{"formula": "VAu", "sg": "P2₁/m, monoclinic", "xc": "PBEsol", "DOS within ~0.2 eV of E_F [states/eV per atom]": 0.807, "mean magnitude of the group velocity on the Fermi surface [10⁵ m/s]": 3.109}
{"formula": "Sc2NiAl4Si2", "case": "(001) film, about 9 Å thick (on the ordered crystal's own axes), with Mg for the outermost Sc", "xc": "HSE06", "remark": "doubtful", "DOS within ~0.2 eV of E_F [states/eV per atom]": 0.227}
{"formula": "MnP-type iridium monosilicide", "sg": "Pnma, orthorhombic", "xc": "PBEsol", "DOS within ~0.2 eV of E_F [states/eV per atom]": 0.425}
{"formula": "Pt₂CuZn", "sg": "R3̄m, rhombohedral", "case": "(112̄0)-oriented surface, 8.3 Å slab", "xc": "LDA (VWN)", "DOS within ~0.2 eV of E_F [states/eV per atom]": 0.552}
{"formula": "Zr₂SbP", "sg": "P6₃/mmc, hexagonal", "case": "(112̄0)-oriented surface, 5.7 Å slab", "xc": "r2SCAN", "remark": "doubtful", "DOS within ~0.2 eV of E_F [states/eV per atom]": 0.198}
{"formula": "YRhZn", "case": "slab cut parallel to the (101̄0) plane, thickness ≈ 12 Å, indices referred to the ordered cell, Pd substituted for the outermost Rh", "xc": "HSE06", "remark": "doubtful", "DOS within ~0.2 eV of E_F [states/eV per atom]": 0.398}
{"formula": "Ni₂AuCu₈", "case": "slab cut parallel to the (001) plane, thickness ≈ 11 Å, indices referred to the ordered cell, Pt substituted for the outermost Cu", "xc": "HSE06", "DOS within ~0.2 eV of E_F [states/eV per atom]": 0.229}
{"formula": "YPdGa", "sg": "Pnma, orthorhombic", "case": "(001)-oriented surface, 15.0 Å slab", "xc": "r2SCAN+SOC", "DOS within ~0.2 eV of E_F [states/eV per atom]": 0.557}
{"formula": "MgAg₃In₃", "sg": "R3̄, rhombohedral", "case": "(101̄1)-oriented surface, 12.7 Å slab", "xc": "optPBE-vdW", "DOS within ~0.2 eV of E_F [states/eV per atom]": 0.390}
{"formula": "YScSe₂", "sg": "R3m, rhombohedral", "case": "(112̄0)-oriented surface, 5.7 Å slab", "xc": "r2SCAN+SOC", "DOS within ~0.2 eV of E_F [states/eV per atom]": 0.626}
{"formula": "ZrTaC", "sg": "C2/m", "case": "(110) surface, 9.1 Å film", "xc": "SG4", "DOS within ~0.2 eV of E_F [states/eV per atom]": 0.742}
{"formula": "ZrMoSi", "sg": "Pnma, orthorhombic", "case": "(001)-oriented surface, 8.2 Å slab", "xc": "MS-B86bl", "DOS within ~0.2 eV of E_F [states/eV per atom]": 0.690}
{"formula": "LiNi2Si", "case": "(110) film, about 10 Å thick, with Cd for the outermost Li", "xc": "HSE06", "DOS within ~0.2 eV of E_F [states/eV per atom]": 0.420}
{"formula": "CaLaCo₄Ge₄", "sg": "P4/mmm, tetragonal", "case": "(101)-oriented surface, 7.4 Å slab", "xc": "PBEsol", "DOS within ~0.2 eV of E_F [states/eV per atom]": 0.662}
{"formula": "Cs₂BiF₆", "sg": "P3̄m1, trigonal", "case": "(101̄0)-oriented surface, 22.4 Å slab", "xc": "vdW-DF3-opt1", "remark": "doubtful: the average over energy may be far from the value at the Fermi level itself, and can even change the other way", "DOS within ~0.2 eV of E_F [states/eV per atom]": 0.562}
{"formula": "Zr₂MoAu", "sg": "P4/mmm, tetragonal", "case": "(110)-oriented surface, 4.8 Å slab", "xc": "HSE03+SOC", "remark": "doubtful", "DOS within ~0.2 eV of E_F [states/eV per atom]": 0.679}